## intermetallic V<sub>2</sub>Cu<sub>3</sub>Ir<sub>3</sub> (P-6m2, no. 187), on the lattice of V2Ru3Ir3
AM05 results
density of states within about 0.2 eV of the Fermi level: 0.750 states/eV per atom

## NaLi2P (Fm-3m)
vdW-DF-cx results
bulk modulus: 38 GPa

## yttrium bismuth oxide (YBiO<sub>4</sub>) (P2/c, no. 13)
GGA-PBEsol results
volume: 13.0 Å³/atom

## yttrium chromium nitride (Y<sub>2</sub>CrN) (R-3m, no. 166), +3% biaxial strain in the (0001) plane, other dimensions held
PBEsol+SOC results
density of states within about 0.2 eV of the Fermi level: 0.985 states/eV per atom
largest spin moment on one atom: 3.840 μB
largest orbital moment on one atom, in size: 0.023 μB

## tetragonal SrWO<sub>4</sub>
r²SCAN results
elastic constant C44: 34.85 GPa
highest zone-centre vibration of the computed cell: 929.9 cm⁻¹
Poisson's ratio (Hill average): 0.293
longitudinal speed of sound in a polycrystal: 4.394 km/s
transverse speed of sound in a polycrystal: 2.377 km/s
elastic Debye temperature: 322.0 K

## Si<sub>2</sub>GeSn (R3m, no. 160)
PET-MAD-S 1.6 (machine-learned potential) results
volume: 24.1 Å³/atom

## InGaB<sub>2</sub>N<sub>4</sub> (Amm2, no. 38), +3.6% uniaxial strain along [010]
r²SCAN results
volume: 9.5 Å³/atom

## intermetallic BaLaZn<sub>4</sub> (P6/mmm, no. 191)
r²SCAN+SOC results
energy of formation: -0.32 eV/atom

## cadmium tin zinc telluride (CdSnZn<sub>2</sub>Te<sub>4</sub>) (I-4, no. 82)
HSE12+SOC results
calculated smallest direct gap: 1.897 eV

## niobium molybdenum sulfide (Nb<sub>3</sub>MoS<sub>8</sub>) (R3m, no. 160), +1.5% biaxial strain in the (0001) plane
SOGGA11 results
density of states within about 0.4 eV of the Fermi level: 0.674 states/eV per atom

## intermetallic AgPd<sub>2</sub>Sn (P4mm, no. 99)
r²SCAN-L results
density of states within about 0.2 eV of the Fermi level: 0.474 states/eV per atom

## Cs<sub>2</sub>CdCl<sub>2</sub>Br<sub>2</sub> (I4/mmm, no. 139)
GGA-PBEsol results
shear modulus (Hill average): 7.07 GPa
Young's modulus (Hill average): 18.76 GPa
elastic constant C11: 36.17 GPa
elastic constant C12: 10.05 GPa
elastic constant C13: 9.92 GPa

## cobalt nitride (Co<sub>6</sub>N) (P-31m, no. 162)
GGA-PBEsol results
energy of formation: 0.04 eV/atom

## HgZn3Te3S (Cm)
HSE results
energy of mixing from HgZn3S4 and HgZn3Te4 in the Cm structure: 40.70 meV/atom

## nickel silver antimonide (Ni<sub>2</sub>AgSb) (Fm-3m, no. 225)
GGA-PBEsol results
volume: 14.2 Å³/atom

## LuTeH (P-6m2, no. 187)
r²SCAN+D4 results
static permittivity: 16.4

## hafnium niobium platinum sulfide (HfNbPtS<sub>6</sub>) (P3m1, no. 156), on the lattice of HfTiPtS6
r²SCAN+rVV10 results
calculated band gap: 0.00 eV

## Ni3Sn (P63/mmc)
PET-OMAD-S (machine-learned potential) results
remark: without LO-TO splitting
top optical phonon: 272 cm-1

## intermetallic Au<sub>3</sub>Ag (P-6m2, no. 187)
r²SCAN results
density of states within about 0.2 eV of the Fermi level: 0.273 states/eV per atom
mean Fermi velocity: 13.37 10⁵ m/s
Drude plasma energy (mean over directions): 8.693 eV
Drude plasma energy (in the basal plane): 9.220 eV
Drude plasma energy (along c): 7.528 eV
resistivity times mean free path, ρλ (mean over directions): 8.963 10⁻¹⁶ Ω m²

## Bi<sub>2</sub>OS<sub>2</sub> (P4/nmm, no. 129), +1.5% biaxial strain in the (110) plane
MACE-MPA-0+D3(BJ) (machine-learned potential) results
remark: without LO-TO splitting
top optical phonon: 506 cm-1

## ScBiAl2O6 (R3)
HSE results
calculated band gap: 4.19 eV

## lead cadmium sulfide (PbCd<sub>3</sub>S<sub>4</sub>) (Cm, no. 8), +2% biaxial strain in the (100) plane
r²SCAN results
remark: without LO-TO splitting
top optical phonon: 300 cm-1

## magnesium rhodium nickel carbide (MgRh<sub>2</sub>NiC) (P4/mmm, no. 123)
LDA results
remark: without LO-TO splitting
top optical phonon: 600 cm-1

## tungsten molybdenum silicide (WMoSi<sub>4</sub>) (P4/nmm, no. 129)
PET-OMat-S (machine-learned potential) results
shear modulus (Hill average): 161.9 GPa
Young's modulus (Hill average): 386.1 GPa
elastic constant C11: 374.1 GPa
elastic constant C12: 133.0 GPa
elastic constant C13: 99.69 GPa
elastic constant C33: 473.1 GPa